Task: estimate the DFT (r2SCAN) result for the (101) surface of CaFePN in P4/nmm (ending in Ca over Fe).
Answer: vacuum work function 2.10 eV

Task: estimate the DFT (r2SCAN) result for a (110) slab of Pt2 Sr1 in No. 227 (terminated by a half layer of Pt over SrPt).
Answer: vacuum work function 3.71 eV

Task: estimate the DFT (r2SCAN) result for the (001) surface of Al2Ti7O15 in C2/m (ending in half a plane of O over 2 O).
Answer: vacuum work function 3.62 eV

Task: estimate the DFT (r2SCAN) result for a (110) slab of Ca3 Ga1 O1 in No. 221 (terminated by CaGaO over 2 Ca).
Answer: vacuum work function 2.95 eV

Q: What does DFT (r2SCAN) give for the (100) surface of Tm2Au2In in P4/mbm (ending in half a plane of In over Au)?
A: The vacuum work function is 4.21 eV.

Task: estimate the DFT (r2SCAN) result for a (10-10) slab of AlB2-type CrB2 (terminated by a half layer of Cr over B).
Answer: vacuum work function 4.58 eV
Experiment gives CrB2 (P6/mmm) a work function of 3.36 eV (probably effective work function, thermionic emission).

Q: What does DFT (r2SCAN) give for the (10-11) surface of Ni6ZnAl8 in R-3 (ending in Ni over Al, Al, Ni, Al, Ni, Al, Al, Ni and Al)?
A: The vacuum work function is 4.22 eV.

Q: What does DFT (r2SCAN) give for a (001) slab of Al9 La2 Rh3 in No. 63 (terminated by La2Al3 over 2 Al)?
A: The vacuum work function is 3.00 eV.